DFT results

bare TiN(100), C atom (in C4H10O3P; bonded to 3 H and C) of reacted BuPO3H2 (split into C4H10O3P (on Ti) and H (on Ti)), coverage 0.56 per nm²; PBEsol ΔSCF on r²SCAN+rVV10 geometries (remark: not checked against measurements; other products may be lower; the hole is probably overscreened in this small cell; a charge-transfer final state, so the main line may lie higher); core-level C 1s binding-energy shift (relative to C bonded to 3 H and C in gaseous BuPO3H2, after adding the adsorbate-free surface's work function) -1.57 eV
HfSiO4 [I41/amd], N on O's site next to P on Si's site, charge -2; r2SCAN (remark: such values missed their lab check); ΔE_B(O 1s) w.r.t. perfect bulk (initial-state approx., 1 atom, 3.5 Å from defect center) -0.91 eV; ΔE_B(O 1s) w.r.t. perfect bulk (initial-state approx., 1 atom, 3.7 Å from defect center) -0.56 eV; ΔE_B(O 1s) w.r.t. perfect bulk (initial-state approx., 1 atom, 4.3 Å from defect center) -0.94 eV; ΔE_B(O 1s) w.r.t. perfect bulk (initial-state approx., 1 atom, 4.6 Å from defect center) -1.06 eV
bare zinc-blende ZnS(110), Mo atom (bonded to 2 O and 2 Cl, and to S of the surface) of intact adsorbed MoO2Cl2, 0.82 nm⁻² coverage; PBEsol ΔSCF on r²SCAN+rVV10 geometries (remark: its lab check passed, but had no case like this; its calibration, in a metal, may not carry over; less sure, as electrons probably drifted into a level that the hole pulls down; functionals disagree widely; less sure for a transition metal in a compound); E_B(Mo 3d5/2) (adsorbate-free surface E_vac = 0, calibrated to one experimental line) 236.83 eV
amorphous In-Ga oxide (In:Ga = 1:2), In atom (with a share of the trapped electrons; neighbours O at 2.12, 2.14, 2.20 and 2.27 Å; nearest metal In at 2.78 Å; 6.19 Å from the defect) at interstitial H (charge -1; as a hydroxyl; nearest metals Ga at 2.3 Å, Ga at 2.5 Å, Ga at 2.5 Å, Ga at 2.6 Å and In at 3.0 Å); LAK ΔSCF on r²SCAN geometries (remark: not checked against measurements; a learned potential made the glass; metals trap two of the electrons, and in HSE06 such forms are almost never as stable as charge +1; includes a lasting rearrangement of the glass; without the cell's charged background, about 0.2 eV higher per unit of positive charge); In 3d XPS binding energy shift vs. the mean over In atoms in the defect-free film -0.60 eV